Simulation summary

Q: What does PBEsol ΔSCF on r2SCAN+rVV10 geometries give for a C atom (bonded to H, 2 C and Ru; one of 4 alike) of intact adsorbed tricarbonyl(1,3-cyclohexadiene)ruthenium on Mo(110) with half a monolayer of O adsorbed at three-fold hollows in a (2×1) pattern (adsorption density 0.89 nm⁻²) (remark: not checked against measurements; a bond of the surface opens)?
A: The core-level C 1s binding-energy shift (relative to C bonded to H, 2 C and Ru in gaseous Ru(chd)(CO)3, a mean over 4 such atoms, after adding the adsorbate-free surface's work function) is -1.28 eV.

Task: estimate the PBEsol ΔSCF on r2SCAN+rVV10 geometries result for a C atom (in C6H18N3Ti; bonded to 3 H and N; one of 2 alike) of the adsorbed product of the step N-Ti(NEtMe)3* + NH3 → N-Ti(NH2)(NEtMe)2* + HNEtMe (earlier: Ti(NEtMe)4 binds at N-H and loses NEtMe as HNEtMe) on TiN(111), with a full layer of NH in the places of the next N (coverage 1.08 per nm²) (remark: not checked against measurements; an idealized termination; the product may have lower forms; the hole is probably overscreened in this small cell).
Answer: core-level C 1s binding-energy shift (relative to C bonded to 3 H and N in gaseous Ti(NEtMe)4, a mean over 4 such atoms, after adding the adsorbate-free surface's work function) -2.35 eV

Task: estimate the RPBE ΔSCF on r2SCAN+rVV10 geometries result for a C atom (bonded to 2 H, N and C; one of 4 alike) of intact adsorbed SiH2(NEt2)2 on bare Ir(111) (coverage 0.63 per nm²) (remark: not checked against measurements; at best metastable, as a reacted form is lower).
Answer: core-level C 1s binding-energy shift (relative to C bonded to 2 H, N and C in gaseous SiH2(NEt2)2, after adding the adsorbate-free surface's work function) -0.79 eV

Q: What does PBEsol ΔSCF on r2SCAN+rVV10 geometries give for a C atom (in C8H18N2Ni; bonded to 3 H and C; C-C 1.50 Å) of the adsorbed product of the step Si-H* + Ni(iPr-amd)2 → Si-Ni(iPr-amd)* + HiPr-amd (iPr-amd = N,N'-diisopropylacetamidinato) on (2×1)-reconstructed Si(100) surface with each dimer atom capped by one H (adsorption density 0.85 nm⁻²) (remark: not checked against measurements; the product may have lower forms)?
A: The shift in C 1s core ionisation energy relative to carbon attached to 4 H in CH4 gas is -0.39 eV.

Task: estimate the HSE06 ΔSCF on r2SCAN+rVV10 geometries result for a C atom (in a molecule with no bond to the surface; bonded to 2 H, N and C; one of 2 alike) of intact adsorbed HNEt2 on α-cristobalite SiO2(101) with 4.9 single silanols per nm² (coverage 0.61 per nm²) (remark: not checked against measurements; at best metastable, as a reacted form is lower).
Answer: core-level C 1s binding-energy shift (relative to C bonded to 2 H, N and C in gaseous HNEt2) 0.19 eV

Q: What does r2SCAN ΔSCF on r2SCAN+rVV10 geometries give for a C atom (in C11H24HfN3; bonded to 3 H and N; one of 6 alike) of reacted HfCp(NMe2)3 (turned into C11H24HfN3 (with H from the slab, on O)) on (-111)-oriented monoclinic ZrO2 after surface hydroxylation (4.5 × 10¹⁴ OH/cm² in bridging sites) (adsorption density 0.75 nm⁻²) (remark: not checked against measurements; other products may be lower)?
A: The ΔBE(C 1s) vs. C bonded to 3 H and 1 N in HfCp(NMe2)3(g) is -0.70 eV and the C 1s core-electron binding-energy shift excluding final-state screening, relative to C coordinated by 3 H and N in gas-phase HfCp(NMe₂)₃ is 0.50 eV.

Q: What does r2SCAN ΔSCF on r2SCAN+rVV10 geometries give for a C atom (in C6H18N3Zr; bonded to 3 H and N; one of 6 alike) of the adsorbed product of the step O-H* + Zr(NMe2)4 → O-Zr(NMe2)3* + HNMe2 on hydroxylated monoclinic HfO2(-111) surface (2.3 terminal OH/nm², 2.3 bridging OH/nm²) (adsorption density 0.76 nm⁻²) (remark: not checked against measurements; the product may have lower forms)?
A: The C 1s core-level shift (CLS) vs. gas-phase Zr(NMe2)4 C bonded to 3 H and N, mean of 8 alike atoms is -0.19 eV, the initial-state part of the C 1s shift (relative to C bonded to 3 H and N in gaseous Zr(NMe2)4, a mean over 8 such atoms) is 0.62 eV and the final-state contribution to the C 1s core-level binding-energy shift relative to C bonded to 3 H and N in gas-phase Zr(NMe2)4, averaged over 8 such atoms is -0.81 eV.

Task: estimate the HSE06 ΔSCF on r2SCAN+rVV10 geometries result for a C atom (in C4H11NSi; bonded to 2 H and Si, and to Si of the surface) of reacted SiMe3(NMe2) (split into C4H11NSi (on N and Si), H (on N) and CH3 (on Si)) on clean (0001) surface of β-Si3N4 (adsorption density 0.67 nm⁻²) (remark: not checked against measurements; the surface is metastable, as it has a lower form; other products may be lower).
Answer: XPS chemical shift of C 1s with respect to C bonded to 3 H and one Si in gaseous (dimethylamino)trimethylsilane -0.08 eV

Q: What does r2SCAN ΔSCF on r2SCAN+rVV10 geometries give for a C atom (bonded to O and Co, and to 3 Ru of the surface; one of 3 alike) of intact adsorbed Co(CO)3(NO) on (2×2)-O/Ru(0001) (0.25 ML, hcp hollow) (adsorption density 0.99 nm⁻²) (remark: not checked against measurements)?
A: The C 1s BE shift (adsorbate-free surface WF added, ref. C bound to O and Co in Co(CO)3(NO) gas) is -3.25 eV, the initial-state part of the C 1s shift (relative to C bonded to O and Co in gaseous Co(CO)3(NO), after adding the adsorbate-free surface's work function) is 0.26 eV and the final-state (screening) part of the C 1s shift (relative to C bonded to O and Co in gaseous Co(CO)3(NO), after adding the adsorbate-free surface's work function) is -3.51 eV.

Task: estimate the r2SCAN ΔSCF on r2SCAN+rVV10 geometries result for a C atom (bonded to 3 H and Pt; one of 2 alike) of intact adsorbed Pt(MeCp)Me3 on clean W(110) surface (adsorption density 0.88 nm⁻²) (remark: not checked against measurements; partly dissociated, with a bond stretched by over 18%; at best metastable, as a reacted form is lower).
Answer: C 1s BE shift (adsorbate-free surface WF added, ref. C bonded to 3 H and Pt in MeCpPtMe3 gas) -1.30 eV, initial-state part of the C 1s shift (relative to C bonded to 3 H and Pt in gaseous Pt(MeCp)Me3, after adding the adsorbate-free surface's work function) 0.94 eV and final-state (screening) part of the C 1s shift (relative to C bonded to 3 H and Pt in gaseous Pt(MeCp)Me3, after adding the adsorbate-free surface's work function) -2.24 eV

Task: estimate the PBEsol ΔSCF on r2SCAN+rVV10 geometries result for a C atom (bonded to 3 H and N; one of 6 alike) of intact adsorbed ZrCp(NMe2)3 on bare C54-TiSi2(001) (coverage 0.64 per nm²) (remark: not checked against measurements; the thin slab distorts; the surface is metastable, as it has a lower form; at best metastable, as a reacted form is lower).
Answer: C 1s BE shift (adsorbate-free surface WF added, ref. C bonded to 3 H and N in ZrCp(NMe2)3 gas) -1.15 eV

Q: What does PBEsol ΔSCF on r2SCAN+rVV10 geometries give for a C atom (bonded to 2 H and 2 C) of intact adsorbed (3-aminopropyl)triethoxysilane on amorphous Al2O3 with 7.2 OH per nm² (coverage 0.45 per nm²) (remark: not checked against measurements; one small patch, and a learned potential made the glass; the surface is metastable, as it has a lower form)?
A: The core-level C 1s binding-energy shift (relative to C bonded to 2 H and 2 C in gaseous APTES) is 0.01 eV.